PET-OMat-S (machine-learned potential) predicts that Gd₂Au₂GaP (gadolinium gold gallium phosphide) (P6̄m2, #187) has a V/N of 21.6 Å^3/atom.
WC predicts that a two-dimensional (2D) nanosheet of Zn₂PBr has a lowest ω_opt(Γ) (< 0 if imaginary) of 46.46 1/cm.
DFT-PBEsol gives PdNi₃ intermetallic (Fm3̄m, #225) a V/N of 11.7 Å^3/atom.
DFT (LDA) predicts that a two-dimensional (2D) nanosheet of SnSb₂Te₄ (under an in-plane biaxial strain of +1.6%) has an ionization potential (IP) of 5.19 eV.
HSE06@PBE gives β-silicon nitride (+1% (0001) biaxial strain) a computed Eg of 5.93 eV. In the lab, unstrained Si3N4 (amorphous) shows a band gap of 5.0 eV (stoichiometric).
DFT-PBEsol gives scandium aluminate (ScAlO₃) (R3m, #160) a heat of formation of -3.07 eV/atom.
DFT-PBE predicts that Zr₃Nb₃SnSb (zirconium niobium tin antimonide) (R3, #146) (remark: doubtful: it includes the strain energy of another functional's geometry) has a heat of formation of -0.26 eV/atom.
vdW-DF-cx predicts that ZrWSi2 (Pmmm) has an average electron speed at the Fermi level of 5.464 10⁵ m/s.
DFT (r2SCAN) predicts that ZrSiN2O (Cc) has a heat of formation of -2.04 eV/atom.
optB88-vdW gives PtPd₂Ni₃Si₃ (platinum palladium nickel silicide) (Pm, #6) a heat of formation of -0.49 eV/atom.
DFT-PBEsol gives TaGaP (tantalum gallium phosphide) (P6̄2m, #189) (+1% [0001] uniaxial strain) an a of 6.894 Å, a c of 3.378 Å, a mass per unit volume of 10.09 g cm⁻³, a ⟨dNN⟩ of 2.581 Å, a shortest P–neighbor distance in the first coordination shell of 2.519 Å and a distance from P to its farthest first-shell neighbor of 2.716 Å.
MACE-MPA-0 (machine-learned potential) predicts that Co₁₁Pd₃ intermetallic (P3m1, #156) (+1.2% (0001) biaxial strain) has an elastic strain energy of 4.230 meV per atom and an average in-plane stress (σxx + σyy)/2 (tensile > 0) of 4.539 GPa.